Relaxed structures from a DFT study of these cases:
- an N vacancy with added F near the interface of h-BN on monolayer MoS2
- an N vacancy near the interface of h-BN on monolayer MoS2

They can include metastable forms and reference structures, such as a clean host or a free molecule. Learned potentials proposed many of the starting structures, and made any amorphous part.

A periodic cell (B126FMo26N126S52, net moment 1 μB), relaxed in r2SCAN+rVV10:
331
Lattice="11.4384 0 0 0 19.8119 0 0 0 16.3476" pbc="T T T"
S 4.414 0.231 1.522
S 1.332 0.994 1.522
S 9.689 1.758 1.527
S 6.614 2.522 1.531
S 3.536 3.281 1.528
S 0.452 4.046 1.529
S 8.806 4.811 1.538
S 5.74 5.568 1.538
S 2.655 6.331 1.53
S 11.008 7.091 1.533
S 7.929 7.845 1.537
S 4.854 8.611 1.532
S 1.773 9.376 1.526
S 10.131 10.135 1.527
S 7.05 10.896 1.526
S 3.969 11.661 1.523
S 0.892 12.424 1.521
S 9.253 13.185 1.521
S 6.171 13.949 1.52
S 3.09 14.711 1.518
S 0.014 15.473 1.518
S 8.373 16.236 1.519
S 5.292 16.997 1.519
S 2.212 17.757 1.519
S 10.572 18.521 1.52
S 7.492 19.284 1.522
Mo 11.011 0.485 3.078
Mo 7.931 1.247 3.081
Mo 4.854 2.008 3.081
Mo 1.773 2.772 3.081
Mo 10.13 3.535 3.084
Mo 7.053 4.298 3.089
Mo 3.975 5.059 3.086
Mo 0.894 5.823 3.085
Mo 9.249 6.583 3.09
Mo 6.173 7.343 3.09
Mo 3.093 8.109 3.084
Mo 0.013 8.869 3.083
Mo 8.371 9.629 3.083
Mo 5.289 10.393 3.082
Mo 2.211 11.156 3.078
Mo 10.571 11.917 3.079
Mo 7.491 12.679 3.078
Mo 4.41 13.443 3.076
Mo 1.332 14.204 3.075
Mo 9.693 14.965 3.075
Mo 6.612 15.727 3.075
Mo 3.531 16.488 3.074
Mo 0.453 17.25 3.075
Mo 8.813 18.012 3.075
Mo 5.732 18.772 3.076
Mo 2.652 19.534 3.076
S 4.413 0.226 4.633
S 1.333 0.989 4.634
S 9.69 1.753 4.635
S 6.612 2.513 4.638
S 3.535 3.277 4.637
S 0.453 4.043 4.637
S 8.812 4.804 4.642
S 5.734 5.566 4.642
S 2.655 6.332 4.638
S 11.013 7.094 4.639
S 7.931 7.854 4.642
S 4.85 8.618 4.639
S 1.773 9.381 4.636
S 10.132 10.139 4.636
S 7.05 10.901 4.635
S 3.968 11.666 4.634
S 0.893 12.427 4.633
S 9.253 13.189 4.633
S 6.17 13.952 4.632
S 3.09 14.713 4.631
S 0.014 15.473 4.631
S 8.373 16.236 4.631
S 5.291 16.996 4.631
S 2.212 17.755 4.631
S 10.572 18.518 4.632
S 7.492 19.279 4.632
N 7.21 4.714 7.809
B 7.483 6.131 7.806
N 8.847 6.603 7.808
N 6.392 7.076 7.804
N 8.845 -0.001 7.943
N 6.393 0.471 7.932
B 9.118 1.414 7.941
B 6.665 1.886 7.911
N 8.028 2.357 7.895
N 5.575 2.829 7.92
B 8.301 3.772 7.863
B 5.848 4.244 7.871
N 9.663 4.243 7.898
N 4.758 5.187 7.894
B 9.935 5.659 7.875
N 11.297 6.13 7.924
B 5.031 6.603 7.859
B 2.58 7.074 7.93
B 0.13 7.546 7.91
N 3.942 7.546 7.891
N 1.491 8.018 7.923
B 9.118 8.019 7.857
B 6.666 8.491 7.865
N 10.479 8.49 7.891
B 4.215 8.962 7.909
N 8.028 8.963 7.886
B 1.764 9.433 7.925
N 5.577 9.435 7.916
N 3.126 9.905 7.93
B 10.75 9.906 7.935
N 0.674 10.377 7.938
N 1.491 14.621 7.943
B 1.764 16.037 7.939
N 3.126 16.509 7.942
N 0.674 16.981 7.939
B 7.483 19.339 7.939
B 5.031 0 7.959
B 2.58 0.472 8.01
B 0.13 0.944 8.009
N 3.942 0.944 7.996
N 1.492 1.415 8.043
N 10.479 1.886 7.988
B 4.214 2.359 7.984
B 1.764 2.83 8.042
N 3.125 3.302 8.023
B 10.752 3.301 7.977
N 0.674 3.773 8.027
B 3.397 4.716 7.971
B 0.947 5.187 7.983
N 2.308 5.659 7.978
B 8.3 10.377 7.966
B 5.85 10.848 7.983
N 9.661 10.849 7.981
B 3.399 11.32 7.962
N 7.211 11.319 8.021
B 0.946 11.792 7.957
N 4.761 11.791 8.002
N 2.309 12.263 7.958
B 9.933 12.264 8.009
N 11.295 12.735 7.982
B 5.033 13.206 8.019
N 8.844 13.206 8.048
B 2.581 13.678 7.962
N 3.943 14.149 7.986
B 0.129 14.15 7.969
B 9.116 14.621 8.023
B 6.666 15.092 8.028
N 10.477 15.093 7.983
B 4.215 15.564 7.974
N 8.027 15.564 8.022
N 5.577 16.036 7.993
B 10.75 16.508 7.96
B 8.299 16.979 7.98
B 5.848 17.451 7.967
N 9.661 17.452 7.961
B 3.397 17.924 7.956
N 7.21 17.923 7.959
B 0.947 18.397 7.965
N 4.759 18.396 7.956
N 2.309 18.869 7.975
B 9.934 18.867 7.959
N 11.296 19.34 7.98
B 7.483 12.734 8.05
N 6.394 13.677 8.055
N 7.482 6.132 10.74
B 7.211 4.723 10.961
B 8.838 6.601 10.961
B 6.397 7.071 10.96
N 8.297 3.778 11.071
N 5.851 4.249 11.073
B 9.658 4.248 11.114
B 4.761 5.19 11.115
N 9.93 5.662 11.073
N 5.035 6.604 11.072
N 9.115 8.014 11.07
N 6.666 8.485 11.071
B 8.026 8.957 11.112
B 8.843 0.004 11.249
B 6.393 0.476 11.239
N 9.114 1.42 11.229
N 6.665 1.891 11.2
B 10.476 1.891 11.233
N 4.217 2.362 11.233
B 8.026 2.366 11.173
B 5.578 2.837 11.175
B 3.126 3.305 11.235
N 10.747 3.306 11.209
B 0.672 3.776 11.232
N 3.4 4.719 11.21
N 0.944 5.19 11.23
B 2.307 5.661 11.227
B 11.289 6.131 11.176
N 2.583 7.075 11.227
N 0.127 7.545 11.204
B 3.947 7.543 11.175
B 1.491 8.016 11.236
B 10.473 8.485 11.176
N 4.216 8.959 11.202
B 5.579 9.427 11.175
B 3.126 9.902 11.242
N 10.749 9.901 11.232
N 8.299 10.372 11.206
N 5.849 10.844 11.231
B 9.66 10.845 11.232
B 7.21 11.316 11.232
N 7.482 19.343 11.25
N 5.032 0.002 11.251
N 2.581 0.474 11.259
N 0.128 0.946 11.255
B 3.943 0.947 11.251
B 1.491 1.418 11.257
N 1.763 2.833 11.253
N 1.763 9.431 11.25
B 0.672 10.373 11.252
N 3.397 11.318 11.255
N 0.945 11.789 11.259
B 4.76 11.788 11.251
B 2.308 12.261 11.259
N 9.933 12.261 11.253
N 7.482 12.733 11.252
B 11.295 12.733 11.257
N 5.031 13.205 11.257
B 8.844 13.205 11.253
N 2.58 13.677 11.257
B 6.393 13.677 11.255
N 0.129 14.15 11.256
B 3.942 14.149 11.257
B 1.491 14.622 11.256
N 9.116 14.622 11.255
N 6.665 15.094 11.255
B 10.478 15.094 11.255
N 4.214 15.565 11.254
B 8.027 15.566 11.255
N 1.763 16.038 11.254
B 5.576 16.038 11.254
B 3.125 16.51 11.254
N 10.75 16.51 11.254
B 0.674 16.982 11.255
N 8.299 16.982 11.255
N 5.848 17.454 11.254
B 9.661 17.455 11.255
N 3.397 17.926 11.255
B 7.21 17.927 11.254
N 0.946 18.398 11.257
B 4.759 18.398 11.255
B 2.308 18.87 11.257
N 9.933 18.871 11.256
B 11.295 19.343 11.257
F 7.486 6.134 13.089
N 1.491 1.419 14.446
B 1.766 2.834 14.448
B 7.482 12.73 14.447
N 8.843 13.204 14.447
N 6.394 13.676 14.443
B 2.58 0.473 14.481
B 0.129 0.947 14.483
N 3.941 0.942 14.497
N 10.478 1.89 14.51
B 4.217 2.358 14.524
N 3.129 3.305 14.472
B 10.746 3.309 14.532
N 0.674 3.778 14.47
B 3.41 4.721 14.534
B 0.952 5.194 14.523
N 2.316 5.662 14.515
B 8.298 10.366 14.548
B 5.848 10.848 14.53
N 9.661 10.845 14.52
B 3.399 11.323 14.531
N 7.211 11.315 14.482
B 0.946 11.793 14.533
N 4.76 11.793 14.493
N 2.308 12.266 14.533
B 9.932 12.26 14.487
N 11.293 12.735 14.513
B 5.032 13.206 14.476
B 2.581 13.68 14.535
B 0.128 14.149 14.529
N 3.943 14.15 14.511
B 9.115 14.619 14.476
B 6.665 15.09 14.471
N 10.476 15.092 14.517
B 4.215 15.565 14.526
N 8.027 15.562 14.478
N 5.576 16.034 14.507
B 10.75 16.508 14.54
B 8.299 16.977 14.518
B 5.848 17.45 14.53
N 9.661 17.451 14.535
B 3.396 17.924 14.541
N 7.21 17.921 14.537
B 0.946 18.398 14.532
N 4.758 18.394 14.539
N 2.307 18.87 14.52
B 9.934 18.867 14.534
N 11.296 19.342 14.514
B 5.03 19.81 14.536
N 6.392 0.466 14.569
B 9.116 1.413 14.57
B 6.665 1.882 14.622
N 5.573 2.822 14.628
B 7.485 6.132 14.558
N 11.307 6.132 14.62
B 2.585 7.079 14.577
B 0.135 7.548 14.617
N 1.495 8.021 14.572
B 4.215 8.965 14.624
B 1.765 9.437 14.566
N 5.574 9.441 14.636
N 3.126 9.909 14.566
B 10.754 9.905 14.573
N 0.676 10.38 14.551
N 1.49 14.622 14.556
B 1.762 16.038 14.561
N 3.125 16.509 14.558
N 0.673 16.982 14.561
B 7.483 19.336 14.557
N 8.845 19.808 14.551
N 8.029 2.348 14.654
B 8.29 3.768 14.746
B 5.859 4.235 14.738
N 9.66 4.248 14.656
N 4.767 5.191 14.66
B 9.941 5.671 14.733
B 5.037 6.617 14.749
N 3.939 7.553 14.655
B 6.657 8.487 14.748
N 10.488 8.495 14.655
N 8.029 8.957 14.673
B 9.128 8.012 14.752
N 7.206 4.684 14.896
N 8.879 6.612 14.897
N 6.372 7.097 14.903

A periodic cell (B126FMo26N126S52, charge +1), relaxed in r2SCAN+rVV10:
331
Lattice="11.4384 0 0 0 19.8119 0 0 0 16.3476" pbc="T T T"
S 4.44 0.302 1.524
S 1.359 1.066 1.525
S 9.715 1.829 1.53
S 6.641 2.594 1.535
S 3.563 3.353 1.532
S 0.479 4.118 1.532
S 8.83 4.884 1.543
S 5.768 5.641 1.544
S 2.682 6.404 1.534
S 11.034 7.164 1.536
S 7.955 7.915 1.541
S 4.88 8.684 1.535
S 1.799 9.451 1.528
S 10.158 10.21 1.528
S 7.076 10.973 1.527
S 3.995 11.737 1.523
S 0.918 12.499 1.52
S 9.28 13.26 1.52
S 6.197 14.024 1.52
S 3.117 14.786 1.518
S 0.04 15.547 1.518
S 8.399 16.309 1.519
S 5.319 17.069 1.519
S 2.239 17.83 1.519
S 10.598 18.593 1.521
S 7.518 19.355 1.524
Mo 11.037 0.557 3.08
Mo 7.956 1.319 3.082
Mo 4.881 2.078 3.082
Mo 1.799 2.845 3.083
Mo 10.156 3.607 3.083
Mo 7.08 4.371 3.092
Mo 4 5.131 3.087
Mo 0.92 5.897 3.085
Mo 9.274 6.656 3.091
Mo 6.2 7.415 3.091
Mo 3.119 8.184 3.084
Mo 0.04 8.942 3.082
Mo 8.397 9.704 3.081
Mo 5.314 10.468 3.08
Mo 2.237 11.232 3.078
Mo 10.598 11.992 3.078
Mo 7.518 12.753 3.077
Mo 4.436 13.518 3.075
Mo 1.359 14.278 3.074
Mo 9.72 15.039 3.075
Mo 6.638 15.801 3.074
Mo 3.558 16.561 3.074
Mo 0.479 17.323 3.075
Mo 8.839 18.083 3.075
Mo 5.759 18.844 3.076
Mo 2.678 19.605 3.077
S 4.439 0.296 4.633
S 1.359 1.061 4.634
S 9.717 1.826 4.634
S 6.638 2.584 4.638
S 3.561 3.349 4.636
S 0.479 4.116 4.636
S 8.839 4.876 4.642
S 5.759 5.64 4.643
S 2.681 6.405 4.636
S 11.04 7.168 4.638
S 7.958 7.929 4.641
S 4.875 8.693 4.637
S 1.799 9.457 4.633
S 10.159 10.214 4.633
S 7.076 10.977 4.632
S 3.994 11.742 4.631
S 0.919 12.503 4.631
S 9.28 13.264 4.631
S 6.196 14.026 4.63
S 3.116 14.786 4.63
S 0.041 15.547 4.63
S 8.4 16.308 4.63
S 5.318 17.067 4.63
S 2.238 17.827 4.631
S 10.597 18.588 4.631
S 7.518 19.349 4.631
N 7.201 4.69 7.807
B 7.474 6.108 7.81
N 8.838 6.58 7.814
N 6.384 7.053 7.811
N 6.384 0.447 7.93
B 9.109 1.39 7.943
B 6.656 1.862 7.91
N 8.019 2.333 7.896
N 5.566 2.805 7.915
B 8.291 3.748 7.862
B 5.839 4.22 7.867
N 9.654 4.219 7.893
N 4.749 5.164 7.888
B 9.926 5.635 7.872
N 11.287 6.106 7.914
B 5.022 6.58 7.859
B 2.571 7.051 7.922
B 0.121 7.522 7.905
N 3.933 7.523 7.888
N 1.482 7.994 7.917
B 9.108 7.996 7.865
B 6.657 8.468 7.877
N 10.47 8.467 7.893
B 4.207 8.939 7.913
N 8.019 8.94 7.899
B 1.755 9.41 7.924
N 5.568 9.411 7.928
N 3.117 9.882 7.93
B 10.741 9.882 7.939
N 0.665 10.354 7.937
N 1.482 14.598 7.933
B 1.755 16.014 7.934
N 3.117 16.485 7.939
N 0.665 16.958 7.937
B 7.474 19.315 7.937
N 8.836 19.787 7.943
B 2.572 0.448 8.017
B 0.121 0.919 8.015
N 3.933 0.92 8.002
N 1.482 1.392 8.047
N 10.47 1.863 7.989
B 4.205 2.334 7.983
B 1.754 2.806 8.039
N 3.116 3.278 8.015
B 10.743 3.277 7.974
N 0.665 3.749 8.022
B 3.388 4.692 7.96
B 0.937 5.164 7.972
N 2.299 5.636 7.962
B 8.291 10.354 7.976
B 5.841 10.825 7.991
N 9.652 10.825 7.987
B 3.39 11.297 7.963
N 7.202 11.296 8.026
B 0.937 11.769 7.954
N 4.751 11.768 8.002
N 2.3 12.24 7.955
B 9.924 12.24 8.006
B 7.474 12.711 8.047
N 11.286 12.712 7.974
B 5.024 13.183 8.014
N 8.835 13.183 8.04
B 2.572 13.655 7.955
N 6.385 13.654 8.047
B 0.12 14.127 7.96
N 3.934 14.126 7.976
B 9.107 14.598 8.011
B 6.657 15.069 8.015
N 10.468 15.07 7.972
B 4.206 15.541 7.965
N 8.018 15.541 8.007
N 5.568 16.012 7.98
B 10.742 16.485 7.953
B 8.29 16.956 7.969
B 5.839 17.428 7.96
N 9.652 17.428 7.954
B 3.389 17.901 7.958
N 7.201 17.9 7.951
B 0.938 18.373 7.97
N 4.75 18.373 7.955
N 2.3 18.846 7.981
B 9.926 18.844 7.961
N 11.287 19.317 7.987
B 5.022 19.788 7.962
N 7.474 6.111 10.761
B 7.202 4.699 10.967
B 8.833 6.581 10.968
B 6.387 7.052 10.969
N 8.289 3.756 11.071
N 5.842 4.227 11.074
B 9.65 4.227 11.115
B 4.754 5.169 11.116
N 9.922 5.641 11.075
N 5.026 6.582 11.075
N 9.107 7.994 11.075
N 6.658 8.465 11.076
B 8.018 8.937 11.116
B 6.385 0.453 11.237
B 3.935 0.925 11.25
N 9.106 1.398 11.229
N 6.657 1.87 11.2
B 10.468 1.868 11.232
N 4.208 2.341 11.233
B 8.018 2.344 11.172
B 5.569 2.815 11.175
B 3.118 3.282 11.235
N 10.739 3.285 11.21
B 0.664 3.755 11.232
N 3.392 4.698 11.211
N 0.936 5.169 11.231
B 2.299 5.64 11.228
B 11.282 6.11 11.177
N 2.574 7.054 11.228
N 0.119 7.524 11.207
B 3.938 7.522 11.176
B 1.483 7.996 11.236
B 10.466 8.466 11.178
N 4.208 8.938 11.205
B 5.571 9.407 11.177
B 3.117 9.882 11.242
N 10.741 9.88 11.232
N 8.291 10.351 11.208
N 5.841 10.823 11.231
B 9.653 10.825 11.232
B 7.201 11.296 11.231
B 4.751 11.768 11.25
N 7.474 19.321 11.248
N 5.024 19.793 11.25
B 8.835 19.794 11.247
N 2.573 0.453 11.258
N 0.12 0.925 11.255
B 1.482 1.396 11.256
N 1.755 2.812 11.254
N 1.755 9.41 11.25
B 0.664 10.353 11.251
N 3.389 11.297 11.253
N 0.937 11.768 11.258
B 2.3 12.241 11.256
N 9.925 12.24 11.251
N 7.474 12.712 11.25
B 11.286 12.713 11.254
N 5.023 13.184 11.255
B 8.835 13.185 11.25
N 2.571 13.656 11.254
B 6.385 13.657 11.252
N 0.12 14.129 11.252
B 3.933 14.128 11.253
B 1.482 14.601 11.252
N 9.108 14.601 11.251
N 6.657 15.072 11.252
B 10.47 15.073 11.251
N 4.206 15.544 11.251
B 8.018 15.545 11.251
N 1.755 16.017 11.251
B 5.567 16.016 11.251
B 3.117 16.488 11.251
N 10.742 16.489 11.251
B 0.665 16.961 11.251
N 8.291 16.961 11.252
N 5.84 17.433 11.251
B 9.652 17.433 11.252
N 3.389 17.904 11.252
B 7.202 17.905 11.251
N 0.938 18.377 11.254
B 4.751 18.377 11.252
B 2.3 18.848 11.255
N 9.924 18.849 11.255
B 11.287 19.321 11.255
F 7.473 6.095 13.105
N 1.484 1.396 14.44
B 7.475 12.707 14.445
N 8.836 13.18 14.448
N 6.387 13.653 14.446
B 2.572 0.45 14.472
B 0.122 0.924 14.477
N 3.934 0.92 14.493
N 10.471 1.867 14.512
B 4.21 2.335 14.53
B 1.759 2.811 14.454
N 3.123 3.283 14.483
B 10.738 3.286 14.54
N 0.668 3.755 14.482
B 3.403 4.698 14.549
B 0.946 5.171 14.538
N 2.31 5.64 14.533
B 8.291 10.343 14.537
N 0.669 10.357 14.548
B 5.841 10.825 14.52
N 9.654 10.822 14.515
B 3.392 11.3 14.526
N 7.204 11.291 14.475
B 0.939 11.77 14.531
N 4.753 11.77 14.486
N 2.301 12.242 14.532
B 9.925 12.237 14.485
N 11.286 12.712 14.515
B 5.025 13.183 14.475
B 2.574 13.657 14.536
B 0.121 14.126 14.532
N 3.936 14.127 14.515
B 9.108 14.596 14.481
B 6.658 15.068 14.478
N 10.469 15.069 14.523
B 4.208 15.542 14.528
N 8.02 15.539 14.487
N 5.569 16.012 14.512
B 10.743 16.485 14.54
B 8.292 16.954 14.523
B 5.841 17.427 14.532
N 9.654 17.428 14.536
B 3.39 17.902 14.534
N 7.203 17.898 14.541
B 0.939 18.375 14.522
N 4.751 18.372 14.536
N 2.3 18.847 14.509
B 9.927 18.845 14.529
N 11.289 19.32 14.504
B 5.023 19.786 14.534
N 8.838 19.786 14.549
N 6.385 0.444 14.571
B 9.109 1.389 14.571
B 6.657 1.859 14.629
N 5.566 2.799 14.641
B 7.478 6.107 14.575
N 11.3 6.109 14.633
B 2.579 7.056 14.588
B 0.127 7.525 14.624
N 1.488 7.998 14.581
B 4.208 8.942 14.621
B 1.758 9.414 14.567
N 5.567 9.418 14.627
N 3.119 9.886 14.564
B 10.747 9.882 14.569
N 1.483 14.599 14.558
B 1.755 16.015 14.559
N 3.118 16.486 14.555
N 0.666 16.959 14.556
B 7.476 19.313 14.557
N 8.022 2.326 14.663
N 9.653 4.225 14.669
N 4.761 5.168 14.678
B 9.935 5.648 14.745
N 3.932 7.53 14.662
B 6.65 8.465 14.743
N 10.48 8.472 14.655
N 8.022 8.933 14.662
B 8.284 3.745 14.763
B 5.853 4.211 14.758
B 5.03 6.595 14.762
B 9.121 7.989 14.752
N 7.199 4.66 14.925
N 8.872 6.591 14.908
N 6.366 7.075 14.913

A periodic cell (B126FMo26N126S52, charge -1), relaxed in r2SCAN+rVV10:
331
Lattice="11.4384 0 0 0 19.8119 0 0 0 16.3476" pbc="T T T"
S 4.411 0.271 1.519
S 1.329 1.034 1.52
S 9.686 1.8 1.523
S 6.612 2.562 1.526
S 3.534 3.322 1.524
S 0.447 4.085 1.525
S 8.806 4.847 1.529
S 5.735 5.605 1.529
S 2.653 6.367 1.525
S 11.005 7.127 1.527
S 7.927 7.884 1.529
S 4.851 8.646 1.526
S 1.769 9.41 1.521
S 10.126 10.169 1.523
S 7.048 10.93 1.522
S 3.967 11.696 1.518
S 0.888 12.459 1.517
S 9.249 13.221 1.517
S 6.167 13.985 1.516
S 3.086 14.748 1.515
S 0.01 15.51 1.515
S 8.369 16.274 1.516
S 5.288 17.035 1.516
S 2.208 17.796 1.516
S 10.567 18.56 1.517
S 7.489 19.323 1.519
Mo 11.007 0.525 3.076
Mo 7.929 1.287 3.078
Mo 4.851 2.048 3.078
Mo 1.77 2.812 3.079
Mo 10.127 3.576 3.083
Mo 7.051 4.337 3.084
Mo 3.973 5.098 3.084
Mo 0.89 5.86 3.082
Mo 9.247 6.621 3.084
Mo 6.17 7.38 3.084
Mo 3.09 8.144 3.079
Mo 0.01 8.905 3.079
Mo 8.367 9.664 3.082
Mo 5.287 10.428 3.078
Mo 2.208 11.192 3.074
Mo 10.568 11.952 3.075
Mo 7.487 12.714 3.074
Mo 4.406 13.478 3.072
Mo 1.328 14.24 3.071
Mo 9.689 15.002 3.072
Mo 6.608 15.764 3.071
Mo 3.527 16.525 3.071
Mo 0.449 17.287 3.072
Mo 8.808 18.05 3.073
Mo 5.729 18.811 3.073
Mo 2.649 19.573 3.074
S 4.41 0.266 4.63
S 1.329 1.029 4.631
S 9.686 1.793 4.634
S 6.61 2.554 4.635
S 3.533 3.317 4.635
S 0.451 4.083 4.636
S 8.808 4.844 4.638
S 5.732 5.605 4.638
S 2.652 6.37 4.636
S 11.01 7.131 4.636
S 7.928 7.889 4.638
S 4.848 8.653 4.635
S 1.77 9.416 4.632
S 10.13 10.175 4.633
S 7.046 10.937 4.633
S 3.965 11.701 4.63
S 0.889 12.462 4.629
S 9.249 13.224 4.629
S 6.166 13.987 4.628
S 3.086 14.749 4.627
S 0.01 15.51 4.627
S 8.369 16.273 4.627
S 5.287 17.033 4.627
S 2.208 17.793 4.628
S 10.567 18.556 4.629
S 7.488 19.318 4.629
N 7.211 4.702 7.793
B 7.484 6.12 7.797
N 8.849 6.592 7.793
N 6.393 7.066 7.792
N 6.394 0.459 7.933
B 9.119 1.404 7.94
B 6.666 1.875 7.91
N 8.029 2.345 7.89
N 5.576 2.818 7.916
B 8.301 3.761 7.854
B 5.849 4.233 7.863
N 9.664 4.232 7.887
N 4.759 5.176 7.885
B 9.936 5.648 7.864
N 11.298 6.119 7.915
B 5.033 6.592 7.851
B 2.582 7.063 7.925
B 0.131 7.534 7.905
N 3.943 7.535 7.886
N 1.493 8.007 7.918
B 9.119 8.007 7.852
B 6.667 8.479 7.861
N 10.48 8.479 7.888
B 4.217 8.95 7.907
N 8.029 8.952 7.884
B 1.765 9.422 7.925
N 5.579 9.423 7.915
N 3.127 9.894 7.93
B 10.751 9.894 7.937
N 0.675 10.366 7.939
N 1.492 14.61 7.943
B 1.764 16.026 7.941
N 3.127 16.497 7.943
N 0.675 16.97 7.943
B 7.484 19.328 7.939
N 8.846 19.799 7.944
B 2.582 0.462 8.017
B 0.131 0.933 8.014
N 3.943 0.932 8.002
N 1.493 1.404 8.048
N 10.48 1.875 7.988
B 4.215 2.348 7.986
B 1.765 2.82 8.043
N 3.127 3.291 8.023
B 10.752 3.291 7.973
N 0.675 3.762 8.023
B 3.399 4.705 7.967
B 0.948 5.176 7.977
N 2.309 5.648 7.973
B 8.301 10.364 7.969
B 5.851 10.836 7.985
N 9.662 10.837 7.985
B 3.4 11.308 7.963
N 7.212 11.308 8.023
B 0.947 11.78 7.959
N 4.762 11.78 8.002
N 2.31 12.252 7.958
B 9.934 12.251 8.012
N 11.295 12.724 7.984
B 5.034 13.194 8.017
N 8.845 13.195 8.049
B 2.582 13.666 7.961
B 0.129 14.138 7.97
N 3.944 14.138 7.983
B 9.117 14.609 8.022
B 6.666 15.08 8.024
N 10.478 15.082 7.983
B 4.216 15.553 7.971
N 8.028 15.553 8.018
N 5.577 16.024 7.989
B 10.751 16.497 7.962
B 8.3 16.968 7.978
B 5.849 17.44 7.966
N 9.662 17.44 7.962
B 3.398 17.914 7.96
N 7.211 17.912 7.957
B 0.948 18.386 7.971
N 4.76 18.384 7.959
N 2.309 18.858 7.982
B 9.935 18.857 7.962
N 11.297 19.329 7.986
B 5.032 19.801 7.963
B 7.484 12.722 8.051
N 6.394 13.666 8.052
N 7.484 6.12 10.698
B 7.214 4.722 10.949
B 8.83 6.586 10.949
B 6.406 7.052 10.948
N 8.298 3.768 11.066
N 5.853 4.239 11.068
B 9.658 4.239 11.115
B 4.764 5.179 11.116
N 9.929 5.651 11.069
N 5.038 6.591 11.066
N 9.115 8.001 11.066
N 6.668 8.472 11.066
B 8.028 8.942 11.113
B 6.396 0.467 11.241
N 9.116 1.41 11.231
N 6.667 1.88 11.2
B 10.478 1.882 11.238
N 4.219 2.352 11.236
B 8.027 2.36 11.174
B 5.581 2.83 11.177
B 3.128 3.295 11.241
N 10.748 3.295 11.211
B 0.672 3.765 11.239
N 3.401 4.708 11.211
N 0.944 5.179 11.232
B 2.309 5.649 11.232
B 11.287 6.119 11.178
N 2.585 7.062 11.228
N 0.129 7.533 11.203
B 3.951 7.529 11.175
B 1.492 8.002 11.238
B 10.472 8.47 11.177
N 4.218 8.947 11.201
B 5.583 9.411 11.175
B 3.128 9.887 11.244
N 10.75 9.888 11.233
N 8.301 10.36 11.207
N 5.851 10.831 11.232
B 9.661 10.831 11.236
B 7.213 11.302 11.235
N 2.583 0.463 11.262
N 0.13 0.935 11.259
B 3.946 0.939 11.256
B 1.492 1.408 11.263
N 1.764 2.822 11.258
N 1.765 9.419 11.251
B 0.673 10.359 11.255
N 3.399 11.305 11.255
N 0.947 11.777 11.26
B 4.763 11.774 11.253
B 2.31 12.248 11.261
N 9.935 12.249 11.255
N 7.485 12.721 11.254
B 11.296 12.721 11.259
N 5.034 13.193 11.258
B 8.846 13.193 11.257
N 2.582 13.665 11.258
B 6.396 13.665 11.258
N 0.131 14.138 11.257
B 3.945 14.137 11.258
B 1.493 14.61 11.257
N 9.119 14.611 11.255
N 6.668 15.082 11.255
B 10.48 15.083 11.257
N 4.217 15.554 11.255
B 8.029 15.555 11.256
N 1.765 16.026 11.255
B 5.579 16.027 11.256
B 3.128 16.499 11.256
N 10.753 16.5 11.255
B 0.676 16.972 11.257
N 8.302 16.971 11.255
N 5.851 17.443 11.254
B 9.663 17.445 11.258
N 3.4 17.915 11.256
B 7.212 17.917 11.256
N 0.948 18.387 11.259
B 4.762 18.389 11.257
B 2.311 18.861 11.261
N 9.935 18.86 11.258
N 7.484 19.332 11.251
B 11.297 19.333 11.261
N 5.034 19.803 11.253
B 8.845 19.808 11.252
F 7.484 6.12 13.091
N 1.492 1.406 14.446
B 7.483 12.715 14.447
N 8.844 13.192 14.447
N 6.394 13.664 14.445
B 2.58 0.464 14.478
B 0.129 0.938 14.483
N 3.942 0.93 14.495
N 10.479 1.877 14.517
B 4.217 2.349 14.531
B 1.766 2.826 14.454
N 3.129 3.293 14.479
B 10.745 3.301 14.548
N 0.675 3.765 14.479
B 0.953 5.181 14.537
N 2.316 5.651 14.528
B 7.486 6.12 14.545
B 5.85 10.833 14.533
N 9.661 10.834 14.519
B 3.399 11.309 14.531
N 7.212 11.304 14.482
B 0.946 11.78 14.532
N 4.76 11.782 14.494
B 9.931 12.245 14.486
N 2.308 12.254 14.532
N 11.293 12.723 14.511
B 5.032 13.193 14.478
B 2.58 13.666 14.535
B 0.127 14.136 14.529
N 3.943 14.138 14.513
B 9.115 14.605 14.477
B 6.665 15.077 14.475
N 10.476 15.08 14.517
B 4.214 15.552 14.527
N 8.026 15.55 14.481
N 5.576 16.022 14.51
B 10.749 16.496 14.539
B 8.299 16.965 14.52
B 5.848 17.438 14.532
N 9.661 17.439 14.536
B 3.396 17.913 14.538
N 7.21 17.908 14.539
B 0.945 18.387 14.528
N 4.758 18.382 14.537
N 2.307 18.857 14.514
B 9.934 18.857 14.534
N 11.296 19.33 14.511
B 5.03 19.8 14.534
N 6.392 0.454 14.569
B 9.116 1.405 14.578
B 6.666 1.873 14.63
N 5.573 2.81 14.64
B 3.414 4.712 14.551
N 11.308 6.121 14.637
B 2.587 7.066 14.587
B 0.135 7.536 14.627
N 1.496 8.01 14.578
B 4.217 8.952 14.629
B 1.766 9.423 14.568
N 5.575 9.43 14.642
N 3.126 9.898 14.566
B 10.752 9.891 14.576
B 8.298 10.35 14.553
N 0.676 10.368 14.551
N 1.489 14.61 14.556
B 1.762 16.025 14.56
N 3.124 16.496 14.557
N 0.673 16.97 14.558
B 7.482 19.326 14.558
N 8.845 19.796 14.553
N 8.029 2.336 14.668
N 9.662 4.234 14.68
N 4.766 5.178 14.68
B 9.935 5.662 14.75
N 3.94 7.541 14.666
N 10.488 8.484 14.664
N 8.03 8.948 14.685
B 8.289 3.763 14.762
B 5.864 4.23 14.752
B 5.044 6.604 14.761
B 9.126 7.993 14.762
B 6.659 8.469 14.756
N 7.207 4.673 14.91
N 8.879 6.601 14.909
N 6.374 7.085 14.912
